Simulation summary

Nb<sub>3</sub>Ta<sub>2</sub>Ti [R-3m] | LAK (remark: doubtful: it includes the strain energy of another functional's geometry) | formation energy: 0.2 eV/atom
ordered In<sub>0.25</sub>Ga<sub>0.75</sub>S [Pm] | rSCAN (remark: doubtful: it includes the strain energy of another functional's geometry) | energy of mixing from InS and GaS in the Pnnm structure: 12.54 meV/atom
Ag<sub>8</sub>CuNi [Cmmm], (001) in-plane biaxial strain of -3% | GGA-PBEsol (remark: without LO-TO splitting) | highest zone-center phonon frequency: 225 cm-1
InAl3P2Sb2 [P3m1] | PET-OMat-S (machine-learned potential) (remark: without LO-TO splitting) | highest zone-center phonon frequency: 414 cm-1
AsIn<sub>4</sub>PSb<sub>2</sub> [I-4] | optB88-vdW | volume: 32 Å³/atom
Al<sub>4</sub>NbRhTi<sub>2</sub> [Pmmm] | GGA-PBEsol | calculated band gap: 0.0 eV
GeLaNi [P4/nmm], lattice fixed to that of LaRuGe | GGA-PBEsol | resistivity times mean free path, ρλ (along c): 29.51 10⁻¹⁶ Ω m²
Ag<sub>2</sub>O [P4<sub>2</sub>/mnm] | HISS | highest zone-centre vibration of the computed cell: 446.4 cm⁻¹
K<sub>2</sub>Rb<sub>2</sub>SSe [Pmn2<sub>1</sub>] | GGA-PBEsol | volume: 33 Å³/atom
ordered GaP<sub>0.8</sub>As<sub>0.2</sub> [Imm2] | HSE | calculated smallest direct gap: 2.281 eV; vs experiment: GaP0.8As0.2 (alloy, F-43m): smallest direct gap = 2.44 eV (polycrystal, 1e+17 carriers per cm³, 300 K, electroreflectance)
SrWO4 [R-3m] | r²SCAN | density: 7.659 g/cm³ | mean distance to the nearest neighbour: 2.054 Å | lattice constant a: 3.706 Å | lattice constant c: 18.34 Å | mean distance from the W site to its 2 nearest neighbours: 1.859 Å; vs experiment: SrWO4 (scheelite, I41/a): density = 6.354 g/cm³
Bi<sub>2</sub>CaO<sub>4</sub> [C2/m] | rVV10 | volume: 17 Å³/atom